Calculated properties

r2SCAN gives an O atom (bonded to 2 In and 2 Zn; to 2 In and 1 Zn without the defect; 3.94 Å from the defect) at an O vacancy (charge +2; the missing O was bonded to 1 In, 1 Ga and 1 Zn; nearest metals Zn at 2.0 Å, Ga at 2.3 Å, In at 2.5 Å, Ga at 3.1 Å and Ga at 3.3 Å) in InGaZnO₄ in the amorphous phase (remark: such values missed their lab check; a learned potential made the glass) a ¹⁷O quadrupolar coupling constant C_Q of -2.17 MHz and a quadrupole asymmetry parameter η of 0.62.

LAK on r2SCAN geometries predicts that an O atom (of a hydroxyl; neighbours Ga at 1.90 Å (which has 4 O), Zn at 2.06 Å (4 O), Zn at 2.24 Å (5 O); H at 1.008 Å; 1.01 Å from the defect) at interstitial H (charge -1; as a hydroxyl; nearest metals Zn at 2.3 Å, Ga at 2.5 Å, Ga at 2.5 Å, Zn at 2.6 Å and Zn at 2.8 Å) in amorphous In-Ga-Zn-O (In:Ga:Zn = 2:1:2) (remark: such values missed their lab check; a learned potential made the glass; metals trap two of the electrons, and in HSE06 such forms are almost never as stable as charge +1; the sign means little, as η is near 1) has a ¹⁷O quadrupolar coupling constant C_Q of -3.99 MHz and a quadrupole asymmetry parameter η of 1.